Simulation summary

Task: estimate the r²SCAN+rVV10 result for the band of the skeletal bend at N bonded to two C and two Mo (mixed with the symmetric Mo-N stretch of N bonded to two C and two Mo; rock of CH3 bonded to N; the higher in wavenumber of 2 such; one mode per cell) at the reacting site after the step SiMe3(NMe2) → SiMe3* + NMe2* on O/Mo(110) (2×1), 0.5 ML in threefold hollow sites (1.1 nm² cell) (remark: not checked against measurements; the product may have lower forms).
Answer: IR intensity per cell with the field normal to the surface 0.2 km/mol